Computed values

formula & symmetry & system & theory & remark & result & experiment \\
\hline
K$_2$BeGeCl$_6$ & R3, #146 & - & MACE-MPA-0 (machine-learned potential) & doubtful: it relaxed to a cell whose proportions differ from the given one's by over 8% & c$_{44}$ 3.53 GPa; Voigt-Reuss-Hill Poisson ratio ν$_{VRH}$ 0.360; polycrystalline longitudinal sound velocity 2.678 km s⁻¹; polycrystalline transverse sound velocity 1.253 km s⁻¹; Debye temperature from elastic constants 129.8 K & - \\
Sn5Ge9 & Imm2 & - & DFT (r2SCAN) & - & lattice parameter a 4.235 Å; cell length b 4.244 Å; c 42.20 Å & - \\
chalcopyrite zinc tin arsenide & - & - & hybrid DFT (HSE06) & - & lattice parameter a 5.891 Å; c 11.77 Å & a = 5.851, c = 11.704 Å (chalcopyrite, 298 K) \\
La$_2$NiGeO$_6$ & C2/m, #12 & neutral La vacancy defect, 30-site supercell & DFT (r2SCAN) & not the ground state & net spin magnetisation per cell 3 Bohr magnetons; largest single-site spin moment (m$_{max}$) 1.010 Bohr magnetons & - \\
Mg$_2$SiO$_4$ (magnesium orthosilicate) & P$\bar{3}$m1, #164 & - & DFT (r2SCAN) & - & bulk elastic modulus 125 GPa & Mg2SiO4 (olivine): bulk modulus 128 GPa (isothermal) \\
Pd6Zn2B & - & (111) film, about 9 Å thick (on the ordered crystal's own axes), with Pt for the outermost Pd & DFT-PBEsol & - & nearest-neighbor distance averaged over all atoms 2.205 Å; thickness d from the bottommost to the topmost atom 6.934 Å; separation between a replacement atom and the closest atom in the rest of the thin film 2.036 Å & - \\
Sr$_3$InAlSi$_2$ (010) surface & Imm2, #44 & 4.8 Å slab & hybrid DFT (HSE06) & - & work function Φ 2.4 eV & - \\
Cd$_5$Hg$_2$ZnS$_8$ & Cm, #8 & neutral Cd vacancy defect (site 3 of 5), 48-site supercell & hybrid DFT (HSE06) & doubtful & net spin magnetisation per cell 1.989 Bohr magnetons & - \\
fergusonite lutetium niobate & C2/c, #15 & - & DFT-PBEsol & doubtful & electron effective mass 1.52 m_e & - \\
Mg12AuIn3 & P4/mmm & neutral Au-on-Mg antisite (site 2 of 5), 32-atom cell & DFT (r2SCAN) & - & average outward movement of the atoms coordinating the defect site -0.083 Å; maximum host-atom displacement Δr$_{max}$ 0.138 Å & - \\
L12 PdCu$_3$ & Pm$\bar{3}$m, #221 & Ag replacing Pd, 1/8 substitution & DFT (r2SCAN) & - & lattice parameter a 3.678 Å; average distance from the impurity site to the 12 nearest atoms 2.620 Å; relative change in volume per atom 0.476 % & - \\
BaZrNb2O8 & P-3m1 & (10-10) surface, 5.1 Å film & WC & doubtful: it includes the strain energy of another functional's geometry & γ$_{surf}$ 1.7 J m⁻² & - \\